orthorhombic ordered In0.5Al0.5Sb in C222
functional: PBEsol
formation energy from the elements: 0.01 eV/atom